Simulation summary

r²SCAN-D4//ωB97X-D3(BJ) gives the gas-phase dissociative electron attachment e⁻ + PhNHMe → C6H6N (SMILES [NH]c1ccccc1) + CH3⁻ (parent molecule: N-methylaniline) (remark: not checked against measurements) a thermochemical threshold energy at 0 K of 2.89 eV.

PBEsol on HSE06 geometries predicts that boron incorporated on the germanium sublattice in hexagonal GeO2 (charge 0, spin 1/2, about C1 symmetry, nucleus: Ge with 4 O at 1.74 Å, 4.43 Å from the atom with the most spin) has a quadrupole coupling eQVzz/h of ⁷³Ge of 7.79 MHz and a net spin on the atom (in its Voronoi cell) of 0.000 electrons.